First-principles data

When Ba2InO3Cl(100) surface [P4/nmm] (6.3 Å thin film) is calculated with DFT-r2SCAN, the E_surf is 0.82 J/m2. We ran PBEsol+U on BeZnTe2(010) surface [Pna21] (16.5 Å thin film) and found that its ionisation energy is 5.29 eV. We ran DFT-r2SCAN on a (001) thin film of HfVO4 (film thickness ca. 10 Å, Miller indices {110} in the underlying tetragonal lattice, Se substitution at the outermost O positions) (remark: doubtful: the k-mesh, or the interpolation on it, may be too coarse) and found that its total magnetic moment per atom is 0.23 Bohr magnetons per atom. When the (110) surface of Ca3Pd2Ag [P4/mmm] (7.5 Å film) is calculated with HISS, the calculated electronic band gap is 0.00 eV. We ran SevenNet-l3i5 (machine-learned potential) on Co3Cu5 [P2/m] and found that its V/N is 11.4 Å³/atom. We ran DFT-PBEsol on YSc4 [I4/m] (remark: without LO-TO splitting) and found that its maximum zone-center phonon frequency (no LO-TO splitting) is 188 1/cm. We ran DFT-PBEsol on Mn substituting for Ir (Mn_Ir) (site 1 of 2) in Ti6Ir7Al16 [Fm-3m] (on 1 of 7 sublattice sites) and found that its electronic density of states near the Fermi level (within about 0.4 eV) is 0.591 states/eV per atom, its electron spin polarization in an energy window around EF is -6.38 %, its total spin magnetic moment of the cell is 2.349 μB and its largest local spin magnetic moment μ_spin is 1.682 μB. We ran r2SCAN+SOC on Ag2Zn5Al [I4/mmm] and found that its electronic density of states near the Fermi level (within about 0.4 eV) is 0.276 states/eV per atom. When Zr substituting for Ta (Zr_Ta) in tantalum phosphide (TaP) [I41md] (on 1 of 18 sublattice sites) is calculated with DFT-r2SCAN, the a is 3.331 Å, the ⟨d⟩ from the doped site to its 6 NNs is 2.583 Å and the volume change per atom is 0.846 %. We ran DFT-r2SCAN on a (10-10) thin film of Ti3In (thickness ≈ 10 Å, Al substituted for the outermost In) (remark: doubtful) and found that its work function Φ is 4.29 eV. We ran SevenNet-0+D3(BJ) (machine-learned potential) on KGeF2I [P21/m] (remark: doubtful: it relaxed to a cell whose proportions differ from the given one's by over 8%) and found that its V/N is 26.4 Å³/atom. When Ta5MoC5 [P1] is calculated with DFT-r2SCAN, the mean bond length at the Ta site for 5-fold coordination is 2.196 Å.